Simulation summary

LDA+SOC gives Co5As (space group Cmmm) a calculated band gap of 0.0 eV.